DFT results

rhombohedral ordered Bi2S0.5Se1.5Te (R3m) by DD-RSH-CAM+SOC -> calculated band gap 0.20 eV
Y3Hg2In (P4/mmm) by DFT-r2SCAN -> volume 25.8 Å³ per atom